DFT results

| compound | case | functional | remark | quadrupole coupling C_Q of ¹¹⁵In [MHz] |
|---|---|---|---|---|
| non-crystalline InGaZnO<sub>4</sub> | In atom (bonded to 5 O; to 6 O without the defect; 3.93 Å from the defect) at an O vacancy holding one H (charge -1; as H on metal; the missing O was bonded to 2 Ga and 1 Zn; nearest metals Zn at 1.6 Å, Ga at 1.8 Å, Ga at 1.9 Å, Zn at 3.2 Å and In at 3.3 Å) | HSE06 on r2SCAN geometries | such values missed their lab check, which had only other elements; a learned potential made the glass; it may ionize in a larger cell; metals trap two of the electrons, and in HSE06 such forms are almost never as stable as charge +1 | 237 |